DFT results

According to transition-state theory on r2SCAN+rVV10, the etch step (*Si)SiBr3 + HCl(g) → *SiH + SiBr3Cl(g) (HCl breaking the last Si-Si back bond) on Si(111), with one H on each top Si atom (1.15 nm² cell) (remark: this method missed its lab check on barriers) has a log10 of the rate of crossing the barrier in s⁻¹ (from the gas at 1 Torr, per free site, 25 °C) of -30.1, a log10 of the rate of crossing the barrier in s⁻¹ (from the gas at 1 Torr, per free site, 250 °C) of -16.0, a log10 of the rate of crossing the barrier in s⁻¹ (from the gas at 1 Torr, per free site, 600 °C) of -8.3, a log10 of the rate constant of crossing the barrier in s⁻¹ (from the adsorbed state, 25 °C) of -24.4 and a log10 of the rate constant of crossing the barrier in s⁻¹ (from the adsorbed state, 250 °C) of -9.0.